Simulation summary

triclinic ZnFePO₅ in P1̄, neutral oxygen vacancy (V_O) (site 4 of 5), 32 atoms/cell by GAM → net spin magnetic moment per cell 0.000 μ_B, largest single-site spin moment (m_max) 3.949 μ_B
cubic ZrMn₄In in F4̄3m by PBEsol+DMFT → maximum PM-phase persistent d-shell moment 1.054 μ_B, largest equal-time local magnetic moment of any d shell 2.286 μ_B
Mg4Ni3Cu in C2/m by r²SCAN → atomic volume 14.1 Å^3/atom
TiWMn4 in F-43m, Mg substituting for Ti, 1 in 4 by HISS → N(E) within ~0.4 eV of EF 0.653 states/eV per atom
(101̄1) rhombohedral Mn₃Ga₄ surface in R3̄m, slab thickness = 10.6 Å by HISS → N(E) within ~0.2 eV of EF 0.269 states/eV per atom, electron spin polarization in an energy window around EF 11.28 %, largest single-site spin moment (m_max) 4.384 μ_B
(100) orthorhombic Mn₂CoAl₂B₂ surface in Cmmm, slab thickness = 4.3 Å by HSE12s → net spin moment 1.21 μ_B/atom
(110) tetragonal TiRuPtAl surface in P4mm, slab thickness = 6.6 Å by r²SCAN → N(E) within ~0.2 eV of EF 0.436 states/eV per atom
(112̄0) rhombohedral LaAgSeTe surface in R3̄m, slab thickness = 11.8 Å by mBEEF → E_vac − E_CBM 2.95 eV
D022 vanadium trialuminide in I4/mmm, silicon replacing vanadium (Si_V), 1-in-9 replacement by HSE06 → energy of substitution 4.16 eV
monoclinic ordered GaTe₀.₃₇₅Se₀.₆₂₅ in Pm, neutral tellurium interstitial (Teᵢ), 32-atom cell, chemical potentials of the pure elements by LDA (remark: doubtful: it includes the strain energy of another functional's geometry) → formation enthalpy 1.38 eV
ZrNbFe2Co2 in Imm2 by PET-OMat-S (machine-learned potential) → GH 67.62 GPa, Hill-averaged Young's modulus 176.3 GPa, highest phonon frequency at q = 0 for the cell used in the calculation 330.4 1/cm, formation energy referenced to the F4̄3m phases of ZrNbCo₄ and ZrNbFe₄ 1.308 meV per atom, ν_VRH 0.304, polycrystalline longitudinal sound velocity 5.328 km s⁻¹
Ti6C5F in C2/m, neutral Ti vacancy (site 1 of 2), 36-atom cell by HSE06 → N(E) within ~0.4 eV of EF 0.203 states/eV per atom
Rh₅Ge₃, (100) surface slab, ~14 Å thick, outermost Rh replaced by Pt by HSE06 → calculated VBM–CBM gap 0.00 eV
(110) tetragonal HfPd₂Cu surface in P4/mmm, slab thickness = 9.4 Å by r²SCAN+rVV10+SOC → electron work function 4.46 eV
(110) orthorhombic Pd₃Se surface in Cmcm, slab thickness = 9.1 Å by r²SCAN+SOC → N(E) within ~0.2 eV of EF 0.602 states/eV per atom
orthorhombic YCuS₂ in Pnma, selenium replacing sulfur (Se_S) (4-fold site), 1-in-16 replacement by HSE06 → calculated width of the largest electronic gap close to EF 2.632 eV, calculated E_LUMO − E_HOMO 2.632 eV